Simulation summary

Zr3S(010) surface (Cmcm, orthorhombic), 10.0 Å film by r2SCAN+SOC (remark: doubtful: it includes the strain energy of another functional's geometry) => surface energy σ 1.9 J/m²
BiIrSrBaO6 (P1, triclinic) by MACE-MPA-0 (machine-learned potential) (remark: doubtful) => alloy formation enthalpy from the P-1 parent compounds Ba2IrBiO6 and Sr2IrBiO6 6.937 meV atom⁻¹
Sn2Al2Ba(100) surface (I4/mmm, tetragonal), 7.0 Å film by r2SCAN (remark: doubtful) => average DOS within approximately ±0.2 eV of the Fermi level 0.407 states/eV per atom
WCo2Si2(100) surface (I4/mmm, tetragonal), 7.0 Å film by HSE12s => theoretical energy gap 0.0 eV
WNb3C4 (Fmm2, orthorhombic) by HSE06 => average DOS within approximately ±0.4 eV of the Fermi level 0.436 states/eV per atom
HgTl2SiSe4 (I-42m, tetragonal), neutral Si-site vacancy (V_Si), 32-atom cell, from the pure elements by SOGGA => ΔEf 3.4 eV
NbSe4(100) surface (P4/mcc, tetragonal), 17.6 Å film by HSE06 => work function φ 5.6 eV
Ta5Cr (Cmmm), (010) surface, 13.6 Å film by BEEF-vdW => work function φ 4.9 eV
YLa2Sb2 (P4/mbm, tetragonal), Ga substituting for Sb (Ga_Sb), 1 in 16 by PET-MAD-S 1.6 (machine-learned potential) => ΔE_sub 1.6 eV
CsH2I (Pmmn), (100) surface, 10.8 Å film by r2SCAN => theoretical energy gap 4.6 eV
corundum-type V2O3(11-20) surface (R-3c, rhombohedral), 9.5 Å film by vdW-DF => net magnetic moment μ 0.8 μ_B/atom
HfCoNiSi3 (R3m), neutral Si vacancy (next to 3 Co and 1 Ni), 24-atom cell, from the pure elements by r2SCAN => ΔEf 1.8 eV